Simulation summary

| Formula | System | Method | Remark | Initial-state energy relative to the isolated neutral site and gas-phase H2 [eV] | Energy of the transition state with respect to the neutral site plus free H2 [eV] | Energy of the final state with respect to the neutral site plus free H2 [eV] |
|---|---|---|---|---|---|---|
| V_O near the Al2O3/In0.5Ga0.5As(001) interface (As-terminated In0.5Ga0.5As) | 5.2 Å into the amorphous Al2O3 from interface 1, the upper As-terminated (001) face of In0.5Ga0.5As against Al2O3, total charge 0, reaction: the O vacancy + H2 → 2 H on its cations | HISS | one path at one site in one model; not checked against measurements | 0.57 | 1.00 | -1.06 |